Computed values

Crystal  Symmetry  Case  Method  Remark  Result
monoclinic HfZrTi2Ni4Ge4  No. 6  applied [010]–[001] shear of +1.12%  PBEsol  without LO-TO splitting  top optical phonon 294 cm⁻¹
orthorhombic YNaSSe  No. 65  -  HSE06  -  volume 23.9 Å³ per atom
In2Ga2AlP5  R3m  -  r2SCAN+D3(BJ)+SOC  -  volume 22.1 Å³ per atom
orthorhombic AlCu  No. 65  -  r2SCAN  -  density of states within about 0.4 eV of the Fermi level 0.270 states/eV per atom
orthorhombic La2ZnSi  No. 38  -  PBEsol  -  Poisson's ratio (Hill average) 0.382; longitudinal speed of sound in a polycrystal 3.513 km/s; transverse speed of sound in a polycrystal 1.537 km/s; elastic Debye temperature 175.9 K
orthorhombic PbTi2O5  No. 59  -  PET-MAD-S 1.6 (machine-learned potential)  without LO-TO splitting  top optical phonon 859 cm⁻¹
rhombohedral LuScB2O6  No. 148  +0.5% [0001] uniaxial strain  CAM-B3LYP  -  calculated smallest direct gap 9.949 eV; energy relative to the unstrained cell 0.122 meV/atom; uniaxial stress, positive in tension 0.736 GPa
rhombohedral SrCO3  No. 160  -1.5% [0001] uniaxial strain  BEEF-vdW  -  calculated band gap 4.60 eV